According to DFT-PBEsol, the (0001) face of beta-germanium nitride (P6_3/m) (film 4.6 angstroms in thickness) has a specific surface energy of 2.24 J/m². At the r2SCAN+D3(BJ) level, the (010) face of BiSb3S2Te4 (Cm) (film 8.3 angstroms in thickness) (remark: doubtful: it includes the strain energy of another functional's geometry) shows a specific surface energy of 0.36 J/m². According to rev-vdW-DF2, the (100) face of LaCu2Ge2 (I4/mmm) (film 8.5 angstroms in thickness) (remark: doubtful: it includes the strain energy of another functional's geometry) has a specific surface energy of 1.46 J/m². At the SevenNet-l3i5 (machine-learned potential) level, the (001) surface of MnP-type NiSi (Pnma) (11.0 Å film) shows a specific surface energy of 1.69 J/m². At the r2SCAN+rVV10 level, the (110) face of iridium (film 12.2 angstroms in thickness) (remark: doubtful: it includes the strain energy of another functional's geometry) shows a specific surface energy of 3.50 J/m². At the DFT-r2SCAN level, the (100) face of lautite (CuAsS) (Pnma) (film 16.8 angstroms in thickness) (remark: doubtful: it includes the strain energy of another functional's geometry) shows a specific surface energy of 0.47 J/m². At the PW91 level, the (010) face of In3PAsSb (Cm) (film 6.5 angstroms in thickness) (remark: doubtful: it includes the strain energy of another functional's geometry) shows a specific surface energy of 0.47 J/m². At the PET-MAD-S 1.6 (machine-learned potential) level, the (11-20) face of NaLiAl2S4 (P3m1) (film 7.7 angstroms in thickness) shows a specific surface energy of 0.14 J/m². According to DFT-r2SCAN, the (11-20) face of titanium aluminide (P-6m2) (film 10.0 angstroms in thickness) (remark: doubtful: it includes the strain energy of another functional's geometry) has a specific surface energy of 1.56 J/m². At the DFT-PBEsol level, the (110) face of Mg2PtAg (P4/mmm) (film 8.8 angstroms in thickness) shows a specific surface energy of 1.15 J/m². At the DFT-PBEsol level, the (110) face of cadmium telluride (film 7.0 angstroms in thickness) shows a specific surface energy of 0.30 J/m². According to DFT-PBEsol, the (100) face of Ga2AsCl (Pmn2_1) (film 4.0 angstroms in thickness) has a specific surface energy of 0.25 J/m². According to DFT-PBEsol, the (11-20) face of HgZnTe2 (R3m) (film 8.9 angstroms in thickness) has a specific surface energy of 0.21 J/m². At the DFT-PBE level, the (010) surface of AlTaO4 (Pbcn) (16.9 Å film) (remark: doubtful: it includes the strain energy of another functional's geometry) shows a specific surface energy of 1.37 J/m². According to DFT-r2SCAN, the (11-20) face of AuCu (P-6m2) (film 8.6 angstroms in thickness) has a specific surface energy of 1.14 J/m². According to EAM (force field), the (010) face of WMo (Cmmm) (film 9.0 angstroms in thickness) has a specific surface energy of 2.38 J/m². According to DFT-PBE, the (001) face of orthorhombic platinum silicide (Pnma) (film 6.0 angstroms in thickness) has a specific surface energy of 1.41 J/m². At the DFT-PBE level, the (11-20) surface of AlBNP (P3m1) (7.9 Å film) shows a specific surface energy of 1.23 J/m². According to DFT-PBE, the (010) face of FeNiB2 (Pmn2_1) (film 10.1 angstroms in thickness) (remark: doubtful: it includes the strain energy of another functional's geometry) has a specific surface energy of 2.67 J/m². According to optB86b-vdW, the (110) face of rock-salt indium nitride (Fm-3m) (film 6.6 angstroms in thickness) (remark: doubtful: it includes the strain energy of another functional's geometry) has a specific surface energy of 1.70 J/m². According to DFT-r2SCAN, the (001) face of Ta2NbSi6 (C222) (film 19.7 angstroms in thickness) has a specific surface energy of 2.56 J/m². At the DFT-PBEsol level, the (11-20) face of beryllium (P6_3/mmc) (film 13.6 angstroms in thickness) (remark: doubtful: it includes the strain energy of another functional's geometry) shows a specific surface energy of 2.28 J/m². Experimentally, Be (hcp, P63/mmc) has a mean surface energy of 1 J/m². According to DFT-PBEsol, the (11-20) face of lanthanum lutetium oxide (P3m1) (film 3.7 angstroms in thickness) has a specific surface energy of 1.01 J/m². At the PBE+rVV10L level, the (100) surface of GaAl5 (C2/m) (18.1 Å film) (remark: doubtful: it includes the strain energy of another functional's geometry) shows a specific surface energy of 1.11 J/m². According to revPBE, the (11-20) face of HfZrN2 (P-6m2) (film 7.9 angstroms in thickness) (remark: doubtful: it includes the strain energy of another functional's geometry) has a specific surface energy of 2.51 J/m². According to MACE-MPA-0 (machine-learned potential), the (11-20) face of Al2AsBi (R3m) (film 4.2 angstroms in thickness) has a specific surface energy of 0.39 J/m². According to PET-MAD-S 1.6 (machine-learned potential), the (010) face of GeSi2N4 (P2_1/m) (film 7.4 angstroms in thickness) has a specific surface energy of 2.74 J/m². At the PET-MAD-S 1.6 (machine-learned potential) level, the (001) face of GaHg (P2_13) (film 11.4 angstroms in thickness) shows a specific surface energy of -0.03 J/m². At the SevenNet-0 (machine-learned potential) level, the (110) face of Hf2TiC3 (I4/mmm) (film 9.1 angstroms in thickness) shows a specific surface energy of 1.75 J/m². At the DFT-PBE level, the (100) face of rutile titanium dioxide (P4_2/mnm) (film 11.5 angstroms in thickness) (remark: doubtful: it includes the strain energy of another functional's geometry) shows a specific surface energy of 0.65 J/m². Experimentally, TiO2 (rutile, P42/mnm) has a mean surface energy of 2.2 J/m² (surface enthalpy). At the AM05 level, the (110) face of TiWRuCu (P4mm) (film 8.8 angstroms in thickness) (remark: doubtful: it includes the strain energy of another functional's geometry) shows a specific surface energy of 2.41 J/m². At the MACE-MPA-0+D3(BJ) (machine-learned potential) level, the (010) face of ScGa2Al3N6 (C2/m) (film 8.9 angstroms in thickness) shows a specific surface energy of 2.73 J/m².